SnGe8C (R3m); HSE06 hybrid DFT; theoretical E_gap 0.00 eV
Mo3WSSe7 (Pm); HISS; theoretical E_gap 1.39 eV